Calculated properties

At the DFT (PBE) level, Pb2AlNbO6 (P4/mmm) (+3% uniaxial strain along [110], other dimensions held) shows a strain energy of 10.06 meV/atom and a longitudinal stress in uniaxial tension (+) or compression (−) of 8.475 GPa.

According to MACE-MPA-0+D3(BJ) (machine-learned potential), Ga1 In1 S2 (R3m) (ε_biax = -2% in the (0001) plane) has a strain energy of 7.311 meV/atom and an average in-plane stress (σxx + σyy)/2 (tensile > 0) of -2.586 GPa.

According to PBEsol+SOC, hexagonal-diamond Ge (P63/mmc) (+4.5% shear strain between [1-100] and [0001]) has a strain energy of 5.373 meV/atom and a tangential stress of 1.654 GPa.

At the rigid-ion Morse (force field) level, tetragonal GeO2 (ε_biax = +3% in the (001) plane) shows a strain energy of 23.29 meV/atom and an average in-plane stress (σxx + σyy)/2 (tensile > 0) of 12.18 GPa.

According to PBE+rVV10L, h-BN (P63/mmc) (-3% biaxial strain in the (0001) plane) has a strain energy of 59.37 meV/atom and an average in-plane stress (σxx + σyy)/2 (tensile > 0) of -36.07 GPa.

At the SevenNet-0 (machine-learned potential) level, S1 Se1 Zn2 (P3m1) (+3% biaxial (0001) strain at constant perpendicular cell length) shows a strain energy of 17.25 meV/atom and an average in-plane stress (σxx + σyy)/2 (tensile > 0) of 3.919 GPa.

According to MACE-MPA-0+D3(BJ) (machine-learned potential), WMoS3Se (Cm) (+6.75% shear strain between [001] and [010]) has a strain energy of 26.71 meV/atom and a tangential stress of 6.754 GPa.

According to EAM (force field), Co2 Fe2 Ni1 Pt1 (P4mm) (+3.6% biaxial (001) strain at constant perpendicular cell length) has a strain energy of 35.69 meV/atom and an average in-plane stress (σxx + σyy)/2 (tensile > 0) of 12.49 GPa.